DFT results

silicon cluster Si(SiH3)2(OH)-H: Si-H cleavage by aqueous HF2⁻ with NH4⁺, associative route in 1 M pre-associated etchant with 3 extra explicit solvent waters; ωB97M-V/SMD//B3LYP-D4 (remark: this method missed its lab check; the change with temperature is unreliable); overall free-energy barrier ΔG‡ (80 °C, largest climb from the reactants or any earlier minimum): 83.4 kJ mol⁻¹; log10 of the Eyring rate constant per bond (s⁻¹) at 80 °C and 1 M preassociated etchant: 0.5
Sn-O bond breaking in Sn(OH)3-OSn(OH)2CH3 by aqueous HF2⁻, as a cluster model of a tin-oxo resist, 3 additional explicit water molecules, 1 M etchant, pathway in which the metal first binds the incoming group; ωB97M-V/SMD//B3LYP-D4 (remark: this method missed its lab check; the change with temperature is unreliable; the metal has fewer neighbors than in many solids, so may react far more easily than its film; the metal may hold too few waters; ωB97M-V's barriers on metals are below measured ones; forms with a further bridge, which can be much lower, were left out); overall free-energy barrier ΔG‡ (80 °C, largest climb from the reactants or any earlier minimum): 43.8 kJ mol⁻¹; log10 of the per-bond transition state theory rate in s⁻¹ at 80 °C in 1 M etchant: 6.4
Si-N bond scission by aqueous H3PO4 in Si(NH2)2(OH)-NHSiH3 (a model cluster for Si3N4), with 1 more explicit water and 1 M etchant, adduct-forming associative path; ωB97M-V/SMD//B3LYP-D4 (remark: this method missed its lab check; the change with temperature is unreliable; probably overstates the barrier, as another protonated group would leave first; ωB97M-V's Si-N barriers are far below those from measured etch rates); overall free-energy barrier ΔG‡ (80 °C, largest climb from the reactants or any earlier minimum): 41.6 kJ mol⁻¹; log10 of the per-bond transition state theory rate in s⁻¹ at 80 °C in 1 M etchant: 6.7; overall free-energy barrier ΔG‡ (160 °C, largest climb from the reactants or any earlier minimum): 42.8 kJ mol⁻¹; log10 of the per-bond transition state theory rate in s⁻¹ at 160 °C in 1 M etchant: 7.8
the aqueous cleavage of the Si-N bond of SiF3-NHSi(NH2)3 (a cluster model of silicon nitride) by water, 3 further explicit waters, in pure water, associative path; ωB97M-V/SMD//B3LYP-D4 (remark: this method missed its lab check; the change with temperature is unreliable; ωB97M-V's Si-N barriers are far below those from measured etch rates); overall free-energy barrier ΔG‡ (80 °C, largest climb from the reactants or any earlier minimum): 58.1 kJ mol⁻¹; log₁₀(k_TST/s⁻¹) per bond (pure H₂O, 80 °C): 4.3; overall free-energy barrier ΔG‡ (160 °C, largest climb from the reactants or any earlier minimum): 60.9 kJ mol⁻¹; log₁₀(k_TST/s⁻¹) per bond (pure H₂O, 160 °C): 5.6